Simulation summary

| Compound | Symmetry | System | Method | Remark | Binding energy of interstitial B to the vacancy (positive if they attract, without zero-point energy) [eV] | Binding energy of interstitial B to the vacancy (positive if they attract, with zero-point energy from r2SCAN) [eV] |
|---|---|---|---|---|---|---|
| TiAlN2 | I41/amd | boron trapped by the aluminum vacancy, B-N coordination number 3, one Ti leaves its site to form the antisite Ti_Al | RPBE on rescaled r²SCAN geometries | not checked against measurements; the lone vacancy reconstructs, with one Ti atom moved from its own site to a site of Al | 3.66 | 3.67 |